Calculated properties

| crystal | space group | method | remark | result |
|---|---|---|---|---|
| Ti₂SnPb₃O₉ | P4mm | DFT-r2SCAN | doubtful: it relaxed to a cell whose proportions differ from the given one's by over 8% | formation energy -2.2 eV per atom |
| NbW₂C₃ | P3̄m1 | DFT-PBE | - | density of states at the Fermi level 0.430 states/eV per atom |